Simulation summary

Within LAK on r²SCAN geometries, a Ga atom (bonded to 4 O; 3.81 Å from the defect) at an O vacancy (charge 0; the missing O was bonded to 1 In and 1 Ga; nearest metals In at 1.6 Å, Ga at 1.6 Å, In at 3.2 Å, Zn at 3.6 Å and Ga at 3.8 Å) in amorphous InGaZnO₄ with a low mass density of 4.75 g cm⁻³ (remark: such values missed their lab check; a learned potential made the glass) is found to have a ⁷¹Ga quadrupole coupling constant (C_Q) of 20.0 MHz.